Calculated properties

When interstitial H near the interface of Si₃N₄ on the polar faces of Al₀.₂₅Ga₀.₇₅N (5.0 Å into the amorphous Si3N4 from interface 1, the metal face, (0001), of Al0.25Ga0.75N against Si3N4, bonded to 1 N at charge +1, bonded to 1 Si at charge -1) is calculated with HISS (remark: one site in one model; one charge is only metastable; its depth differs with its charge; the same calculation in HSE06 missed its lab check), the defect transition level (+1/0) above EV of Al₀.₂₅Ga₀.₇₅N is 5.45 eV.
We ran r2SCAN on an interstitial H atom near the interface of Al₂O₃ with Al₀.₂₅Ga₀.₇₅N(0001) (amorphous Al₂O₃ side of interface 1, 2.4 Å in, Al₀.₂₅Ga₀.₇₅N Ga face (0001), bonds to 1 O when q = +1, to 3 Al when q = -1) (remark: one site in one model; its depth differs with its charge; the same calculation in HSE06 missed its lab check) and found that its defect transition level (+1/-1) above EV of Al₀.₂₅Ga₀.₇₅N is 2.43 eV.
When a Ga dangling bond (backed by three N) with added H near the interface of SiO2 on the polar faces of Al0.25Ga0.75N (Al₀.₂₅Ga₀.₇₅N side of interface 1 with SiO₂ (Al₀.₂₅Ga₀.₇₅N(0001), metal polarity), distance 0.5 Å) is calculated with HISS (remark: one site in one model; a metastable level in HSE06; a lower structure may be missing; a nearby site is lower; a lower state of another sort isn't counted; the same calculation in HSE06 missed its lab check), the defect transition level (+1/0) above EV of Al₀.₂₅Ga₀.₇₅N is 1.30 eV.